crystal; case; functional; remark; result
a-SiO2/a-InGaZnO4 interface with a nearby oxygen vacancy; 6.4 Å into the amorphous InGaZnO4 from interface 1, at a site bonded to 1 Ga + 1 In + 1 Zn; TASK; "one site in one model; the glass itself may hold the carrier; a nearby site is lower; a lower state of another sort isn't counted; a lower structure may be missing; the same calculation in HSE06 missed its lab check"; +2/0 CTL referenced to the VBM of amorphous InGaZnO4 1.89 eV
an O vacancy with added 2 H near the interface of amorphous Al2O3 on amorphous InGaZnO4; 1.2 Å into the amorphous Al2O3 from interface 1; DFT-HSE06; "one site in one model; one charge is only metastable; the passivant doesn't stay bonded at the defect; includes a wider rearrangement of the stack; an unsure charge correction; its depth differs with its charge; this method missed its lab check"; +4/+3 CTL referenced to the VBM of amorphous InGaZnO4 3.46 eV
O_i near the a-HfO2/a-InGaZnO4 interface; 1.4 Å into the amorphous InGaZnO4 from interface 1, bonded to 1 O at charge +2, bonded to 1 Ga + 3 Zn at charge -2; TASK; "one site in one model; a metastable level in HSE06; the glass itself may hold the carrier; includes a wider rearrangement of the stack; the defect moves or rebonds away from this site; the same calculation in HSE06 missed its lab check"; -1/-2 CTL referenced to the VBM of amorphous InGaZnO4 0.97 eV